amorphous gallium-germanium-antimony-selenium (8 at.% Ga, 18 at.% Ge, 16 at.% Sb and 58 at.% Se) was studied in DFT-r2SCAN (remark: a learned potential made the glass), where its zero-frequency dielectric constant equals 16.4.
Within r²SCAN+rVV10, amorphous Si31.2La10.4O19.3N39.1 (remark: a learned potential made the glass) is found to have a material density of 4.101 g/cc, a Young's modulus (Y) of 146 GPa, a mean coordination of the cations of 4.77, a bond length averaged over all bonds of 2.049 Å and a formation energy per atom (E_form) of -1.88 eV per atom.